## hydroxylated α-Al2O3(0001), with 15.3 bridging OH per nm², band of the O-H stretch of OH bonded to two Al (2 modes per cell) at the reacting site before the step O-H* + (O)2HfCl2* → (O)3HfCl* + HCl (earlier: HfCl4 binds at O-H and loses Cl as HCl, then the grafted group loses Cl as HCl to another O-H), 1.4 nm² cell
rev-vdW-DF2 results
remark: such values missed their lab check in r2SCAN+rVV10
intensity-weighted average harmonic wavenumber: 3658 cm⁻¹

## HfZrO4 (Pc), F on O's site next to F on O's site, polar orthorhombic phase, Hf and Zr in alternate (001) planes, charge -1, spin 1/2, on the O site with 1 Hf and 2 Zr at a mean 2.11 Å and the O site with 1 Hf and 2 Zr at a mean 2.11 Å, about C1 symmetry, nucleus: Zr with 6 O at 2.09 to 2.55 Å and 1 F at 2.14 Å, 3.31 Å from the atom with the most spin
HSE06 results
remark: this charge is never the stable one
spin density integrated over the atom's Voronoi cell: 0.154 electrons
s contribution to the site's PAW-sphere spin magnetisation: 0.016 electrons
Np↑ − Np↓ in the atom's PAW sphere: 0.003 electrons
d contribution to the site's PAW-sphere spin magnetisation: 0.082 electrons
f-electron spin density integrated over the atomic PAW sphere: 0.001 electrons

## gaseous W(CO)5(OH2), name: aquapentacarbonyltungsten
binary-encounter-Bethe (BEB) theory on G0W0 levels//ωB97X-D3(BJ) results
remark: not checked against measurements
total electron ionization (EI) cross-section maximum: 24.6 Å²
incident electron energy at maximum ionization cross section: 84 eV

## gaseous YCl3(NMe3), name: trichloro(trimethylamine)yttrium
G0W0@ωB97X-D3(BJ)//ωB97X-D3(BJ) results
remark: not checked against measurements
ionization energy of occupied level 1, counted from the highest, degenerate levels grouped: 11.2 eV
ionization energy of occupied level 2, counted from the highest, degenerate levels grouped: 11.4 eV
ionization energy of occupied level 3, counted from the highest, degenerate levels grouped: 11.6 eV
ionization energy of occupied level 4, counted from the highest, degenerate levels grouped: 11.8 eV
ionization energy of occupied level 5, counted from the highest, degenerate levels grouped: 12.2 eV
ionization energy of occupied level 6, counted from the highest, degenerate levels grouped: 14.4 eV

## amorphous In-Zn oxide (In:Zn = 1:2), Zn atom (with a share of the trapped electrons; neighbours O at 1.93 and 2.00 Å; nearest metal Zn at 2.55 Å; 1.6 Å from the defect) at an O vacancy holding one H (charge -1; as H on metal; the missing O was bonded to 4 Zn; nearest metals Zn at 1.6 Å, Zn at 1.6 Å, Zn at 1.8 Å, Zn at 2.1 Å and Zn at 3.3 Å)
r2SCAN results
remark: not checked against measurements; a learned potential made the glass; it may ionize in a larger cell; metals trap two of the electrons, and in HSE06 such forms are almost never as stable as charge +1; without the cell's charged background, about 0.2 eV higher per unit of positive charge; with the core hole its sign may differ
initial-state Zn 1s core-level shift (CLS) from the mean Zn binding energy in the defect-free film: 1.19 eV
defect-induced initial-state shift in the Zn 1s binding energy of the same atom: 1.06 eV

## TiN(100) slab, initially bare, with I surface coverage of 1.4 atoms per square nanometre, 0.71 nm² cell
RPBE//r2SCAN+rVV10 results
surface work function: 4.40 eV
work function change relative to the unmodified surface: 1.77 eV

## N2H4* → 2 NH2* on acac-precovered Rh(211) (1.7 acac/nm²), 1.78 nm² cell, acac: acetylacetonate
RPBE//rev-vdW-DF2 results
remark: the clean surface's cell may differ in width
transition-state destabilization relative to the clean surface, both energies referenced to the gas (positive = less stable): 0.19 eV

## the gas-phase protolysis Ru(MeCp)2 + HI → Ru(MeCp)I + MeCpH, MeCpH: 1-methylcyclopentadiene
transition-state theory with Eckart tunneling on ωB97M-V//ωB97X-D3(BJ) results
remark: this method missed its lab check on rates
log₁₀[k∞(100 °C)/(cm³ molec⁻¹ s⁻¹)]: -30.0
log₁₀[k∞(200 °C)/(cm³ molec⁻¹ s⁻¹)]: -25.7
log₁₀[k∞(300 °C)/(cm³ molec⁻¹ s⁻¹)]: -23.5
log₁₀[k∞(400 °C)/(cm³ molec⁻¹ s⁻¹)]: -22.0

## cubic C (No. 227), defect pair of a native C interstitial and a substitutional S impurity (C_i–S_C), charge +2, C1 symmetry, local vibrational mode: the 3rd highest of 3 found about its light atoms, mostly of atoms other than the defect's C
r2SCAN results
E_kin(atom)/E_kin(mode) for one C at 1.45 Å from the defect C: 0.50
mode KE fraction on one nearby C: 0.31
fraction of the mode's kinetic energy localized on the defect's C atom: 0.07
E_kin(atom)/E_kin(mode) for one C at 1.30 Å from the defect C: 0.04

## F-terminated bixbyite In2O3(111) (3.4 F nm⁻²), reaction In* + 3 F* + 3 NH3(g) → In vacancy + In(NH2)3(g) + 3 HF(g) at a top In atom (originally bonded to 3 O and 3 F), 1.78 nm² cell
r2SCAN+rVV10 results
remark: this method missed its lab check on which materials etch
overall ΔE per removed atom: 8.28 eV

## otherwise H-covered Si(110), band of the Ge-Si stretch of SiH2 bonded to C and Ge (one mode per cell) at the reacting site after the step SiH3CH3(g) → SiH2CH3* + H* (at two bonded surface atoms (bare Ge and bare Ge)), 1.3 nm² cell
r2SCAN+rVV10 results
remark: the product may have lower forms
avg. bond length (stretching bonds): 2.393 Å
Cartesian spring constant between the bonded atoms along the internuclear axis: 7.9 eV/Å²

## Si0.5Ge0.5(100)-(2 × 1) with singly H-capped dimer atoms and 1.6 × 10¹⁴ cm⁻² of H replaced by F, recoil ejection of SiF from the surface, kick along the outward normal to the group SiF as a whole, which has 1 Si-Si and 2 Si-Ge bonds to the surface and whose Si lies 1.55 Å below the highest atom, 1.22 nm² cell at 0 K
r2SCAN molecular dynamics results
remark: not checked against measurements; the threshold for a recoil of one of its atoms alone could be quite different
threshold recoil energy Eth: 7.67 eV
ratio of threshold recoil energy to frozen-atom removal energy: 1.27

## CO on Ir(100)
detailed balance with unit sticking on rev-vdW-DF2 results
remark: this method missed its lab check on binding energies
log10 of the desorption rate constant in s⁻¹ at 200 °C: -7.5
log10 of the desorption rate constant in s⁻¹ at 300 °C: -3.5
log10 of the desorption rate constant in s⁻¹ at 400 °C: -0.7

## amorphous indium gallium zinc oxide with an atomic ratio of In:Ga:Zn = 1:3:2, O atom (neighbours Ga at 1.93 Å (which has 4 O), Ga at 1.93 Å (4 O), Zn at 1.99 Å (4 O), Zn at 2.16 Å (4 O); 1.76 Å from the defect) at an O vacancy (charge +2; the missing O was bonded to 1 In, 1 Ga and 2 Zn; nearest metals Ga at 2.0 Å, Zn at 2.1 Å, Zn at 2.5 Å, In at 2.7 Å and Ga at 3.5 Å), 1 eV broadening, energy scale calibrated to ZnO's measured peak
r2SCAN with half a core hole results
remark: not checked against measurements; a learned potential made the glass; includes a lasting rearrangement of the glass
oxygen K-edge photoabsorption cross section at peak 1 of 3: 2.09 Mb
O K-edge absorption cross section at the 2nd of 3 peaks: 0.94 Mb
σ_peak (O K-edge XAS, peak 3 of 3): 0.55 Mb

## In vacancy near the interface of pseudomorphic In0.5Ga0.5As on InP(001), 3.7 Å into the InP from interface 1, at a site bonded to 4 P, Fermi level at the VBM of In0.5Ga0.5As, against tetragonal In
r2SCAN results
remark: one site in one model; the defect moves or rebonds away from this site; not checked against measurements
formation energy of the +1 charge state: 3.30 eV
formation energy of the 0 charge state: 3.75 eV

## reconstructed amorphous InGaZnO4 with OH, then OH replaced by F at 6.9 per nm², recoil ejection of GaF from the surface, kick along the outward normal to the group GaF as a whole with ligands that it shared with its neighbours, which has 3 Ga-O, 1 Ga-F and 1 F-In bonds to the surface and whose Ga lies 1.70 Å below the highest atom, 1.16 nm² cell at 0 K
r2SCAN molecular dynamics results
remark: not checked against measurements; it passes close to another atom; a learned potential made the glass; the threshold for a recoil of one of its atoms alone could be quite different
threshold recoil energy at which the Ga leaves as GaFO: 13.8 eV